Simulation summary

W5Mo2C7 [Cm], [001] axis strained uniaxially by +1.2% by PET-OMAD-S (machine-learned potential) → volume 10.3 Å³/atom
ordered Ge1.5Si1.5N4 [Cc], -0.5% isotropic strain within the (100) plane by DFT-PBEsol → volume 11.4 Å³/atom
PtNiSi2 [Pmn2_1], [010] axis strained uniaxially by +0.5% by DFT-PBEsol → volume 13.5 Å³/atom
FeRuNi2 [Fm-3m] by MACE-MPA-0 (machine-learned potential) (remark: not the ground state) → volume 12.4 Å³/atom